First-principles data

formula  case  method  remark  result
CdTe (F-43m) at a substitutional As doping level of 2.3×10²⁰ cm⁻³ (Te-site dopant fraction x = 1.56%)  periodically arranged neutral impurities, cell dimensions from r2SCAN+rVV10 for the undoped crystal, no spin-orbit interaction  r²SCAN  not checked against measurements  dopant scattering potential for holes (rms matrix element times cell volume, between states 0.42 Å⁻¹ apart and 0.12 eV from the band edge) 58 eV Å³
GaSb (F-43m) with C on 3.12% of the Sb sites (5.5×10²⁰ cm⁻³)  periodic array of neutral dopants, at the undoped r2SCAN+rVV10 lattice, no spin-orbit coupling  TASK on r²SCAN geometries  not checked against measurements  dopant scattering potential for holes (rms matrix element times cell volume, between states 0.52 Å⁻¹ apart and 0.30 eV from the band edge) 97 eV Å³
P-4m2 GaAlAs$_2$ with 6.8×10²⁰ Zn atoms/cm³ occupying 6.25% of the Al positions  chemically ordered alloy, periodic neutral impurities, r2SCAN lattice of the undoped host, spin-orbit coupling neglected  r²SCAN  not checked against measurements  dopant scattering potential for holes (rms matrix element times cell volume, between states 0.55 Å⁻¹ apart and 0.21 eV from the band edge) 2 eV Å³
CdTe (F-43m) with Sb on 6.25% of the Te sites (9.0×10²⁰ cm⁻³)  periodic array of neutral dopants, at the undoped r2SCAN+rVV10 lattice, no spin-orbit coupling  TASK on r²SCAN geometries  not checked against measurements  dopant scattering potential for holes (rms matrix element times cell volume, between states 0.68 Å⁻¹ apart and 0.19 eV from the band edge) 190 eV Å³
ZnTe (F-43m) with N on 6.25% of the Te sites (1.1×10²¹ cm⁻³)  periodic array of neutral dopants, at the undoped r2SCAN+rVV10 lattice, no spin-orbit coupling  r²SCAN  not checked against measurements  dopant scattering potential for holes (rms matrix element times cell volume, between states 0.73 Å⁻¹ apart and 0.23 eV from the band edge) 75 eV Å³
2H-MoS2 (P63/mmc) with Ta on 3.12% of the Mo sites (5.8×10²⁰ cm⁻³)  bulk layered crystal, periodic array of neutral dopants, at the undoped r2SCAN+rVV10 lattice, no spin-orbit coupling  r²SCAN on r²SCAN+rVV10 geometries  not checked against measurements  dopant scattering potential for holes (rms matrix element times cell volume, between states 0.57 Å⁻¹ apart and 0.48 eV from the band edge) 86 eV Å³
Be-doped BP (F-43m, 6.25% of B sites substituted, 2.7×10²¹ cm⁻³)  periodic neutral impurities, r2SCAN lattice of the undoped host, spin-orbit coupling neglected  HSE06 on r²SCAN geometries  not checked against measurements  dopant scattering potential for holes (rms matrix element times cell volume, between states 0.98 Å⁻¹ apart and 0.48 eV from the band edge) 90 eV Å³
P63mc 4H-SiC with 2.78% Cd occupancy of the C sublattice (1.3×10²¹ cm⁻³)  neutral dopant in a periodic supercell, hexagonal site with 4 Si neighbors, undoped r2SCAN lattice parameters, 3m site symmetry, without SOC  TASK on r²SCAN geometries  not checked against measurements; another form is close in energy, and other methods may prefer it  dopant scattering potential for holes (rms matrix element times cell volume, between states 0.79 Å⁻¹ apart and 0.27 eV from the band edge) 73 eV Å³
3C-SiC (F-43m) with B on 1.56% of the Si sites (7.6×10²⁰ cm⁻³)  periodic array of neutral dopants, at the undoped r2SCAN lattice, no spin-orbit coupling  LAK on r²SCAN geometries  not checked against measurements  dopant scattering potential for holes (rms matrix element times cell volume, between states 0.62 Å⁻¹ apart and 0.14 eV from the band edge) 21 eV Å³
CdTe (F-43m) at a substitutional Li doping level of 9.0×10²⁰ cm⁻³ (Cd-site dopant fraction x = 6.25%)  periodically arranged neutral impurities, cell dimensions from r2SCAN+rVV10 for the undoped crystal, no spin-orbit interaction  r²SCAN  not checked against measurements  dopant scattering potential for holes (rms matrix element times cell volume, between states 0.68 Å⁻¹ apart and 0.19 eV from the band edge) 23 eV Å³